monoclinic TlY2F7 (P2_1/m) was studied in DFT-PBE, where its mass per unit volume equals 5.77 g cm⁻³, its energy above the convex hull of competing phases equals 39 meV atom⁻¹ and its E_coh equals 5.48 eV/atom.
U7Si2P (I4mm) was studied in DFT-r2SCAN (remark: the magnetic order is undecided), where its magnetic moment per atom equals 0.00 μB per atom.
Pb(OH)2 (Fdd2) was studied in r2SCAN+rVV10, where its computed min. direct gap equals 3.95 eV.
Cd(NH2)I (Pmm2) was studied in optB86b-vdW, where its computed electronic band gap of an unsupported layer equals 1.10 eV.
orthorhombic CsCuNpSe2S (Cmcm) was studied in DFT-r2SCAN, where its V/N equals 28.3 Å^3/atom.
Within r2SCAN+rVV10, orthorhombic LiRuF4 (Cmmm) is found to have a mass per unit volume of 4.62 g cm⁻³, an energy above the convex hull of competing phases of 46 meV atom⁻¹ and an E_coh of 4.29 eV/atom.
Within DFT-r2SCAN, tetragonal Li7Ti2Ag6 (I4/mmm) is found to have a mass per unit volume of 5.32 g cm⁻³, an energy above the convex hull of competing phases of 23 meV atom⁻¹, an E_coh of 2.62 eV/atom and a total density of states (TDOS) at EF of 0.40 per eV per atom.
cubic KSrNbTcO6 (F-43m) was studied in r2SCAN+rVV10, where its enthalpy of formation equals -2.66 eV/atom.
Within DD-r2SCANH with spin-orbit coupling, cubic Pb2AlTaO6 (Fm-3m) is found to have a computed band gap of 3.87 eV.
orthorhombic BaSrZr2O6 (Imm2) was studied in TASK, where its excess of the minimum direct energy gap over Eg (DFT, TASK functional) equals 0.07 eV.
Within DFT-HSE06, rhombohedral Bi2Hf5S13 (R-3m) is found to have a computed band gap of 1.09 eV.
orthorhombic Bi2S3 was studied in r2SCAN+rVV10, where its enthalpy of formation equals -0.45 eV/atom. Experiment gives it a formation enthalpy of -34.2 kcal/mol (bismuthinite).
Within DFT-r2SCAN, orthorhombic BaPtIn2 (Cmcm) is found to have a mass per unit volume of 8.61 g cm⁻³, an energy above the convex hull of competing phases of -40 meV atom⁻¹, an E_coh of 3.91 eV/atom and a total density of states (TDOS) at EF of 0.41 per eV per atom.
Within DFT-r2SCAN, monoclinic Cu2Mn3O8 (C2/m) is found to have a mass per unit volume of 5.37 g cm⁻³, an energy above the convex hull of competing phases of 31 meV atom⁻¹ and an E_coh of 4.69 eV/atom. Measurements on it find a density of 5.23 g/cm³ (monoclinic, single crystal, directly measured density, not X-ray).
Within DFT-PBE, trigonal Ag2MnTeO6 (P-31c) is found to have a maximum local moment m_max of 2.37 Bohr magnetons, a magnetization of 0.00 T and an energy gain of the FM state over the most stable alternative spin configuration of -9 meV per magnetic atom.
Within DFT-HSE06, monoclinic NaSb (P2_1/c) is found to have a computed min. direct gap of 1.11 eV. Experimentally, it has a band gap of 0.8 eV (monoclinic, approximate).
Within DFT-r2SCAN, monoclinic KMn3O6 (P2_1/m) is found to have a magnetic moment per atom of 0.00 μB per atom.
Within DFT-HSE06, wurtzite LiF is found to have a computed band gap of 10.02 eV. Measurements on LiF (Fm-3m) find a band gap of 13.7 eV (single crystal, direct).
Within DFT-r2SCAN, tetragonal AgAuF4 (P4/mcc) is found to have a mass per unit volume of 6.98 g cm⁻³ and an E_coh of 2.87 eV/atom.
orthorhombic AlOCl (Pmmn) was studied in DFT-HSE06, where its computed band gap equals 7.33 eV.
Within DD-r2SCANH with spin-orbit coupling, chalcopyrite BeGeN2 is found to have a minimum direct energy gap less the fundamental gap with the dielectric-dependent hybrid DD-r²SCANH of 0.06 eV.
Within DFT-PBE, Cr3CoSb4 (P63/mmc) is found to have a V/N of 19.5 Å^3/atom.
Within DFT-r2SCAN, tetragonal SrCa2SbN (P4/mmm) is found to have a V/N of 24.5 Å^3/atom.
tetragonal K3NiO4 (I-42m) was studied in DFT-r2SCAN, where its maximum local moment m_max equals 2.14 Bohr magnetons, its magnetization equals 0.39 T and its energy gain of the FM state over the most stable alternative spin configuration equals 2 meV per magnetic atom.